First-principles data

According to r²SCAN+rVV10, Ga<sub>2</sub>TeSe<sub>2</sub> [I4<sub>1</sub>md] has a mean on site force constant (Ga) of 151 N/m, a mean on site force constant (Te) of 96 N/m and a mean on site force constant (Se) of 139 N/m. According to r²SCAN + spin-orbit coupling, electrons in NbO<sub>2</sub>F [Ima2] has a Seebeck coefficient at 300 K (doping 1e+18 per cm³) of -601 μV/K, a Seebeck coefficient at 300 K (doping 1e+19 per cm³) of -403 μV/K, a Seebeck coefficient at 300 K (doping 1e+20 per cm³) of -206 μV/K and a Seebeck coefficient at 300 K (doping 1e+21 per cm³) of -42 μV/K. According to r²SCAN+rVV10, Cs2NaScP2 [Ibam] (at 300 K) has a cubic forces at classical thermal displacements percent of harmonic of 21, a four phonon percent of heat carrying phonons scattering of 13 and a tunnelling percent of conductivity of 6. According to r2SCAN, AgZnAsS3 [Cc] (at 300 K) has a median free path (heat carriers) of 28 nm, a median speed (heat carriers) of 1.8 km/s and a median lifetime (heat carriers) of 11 ps.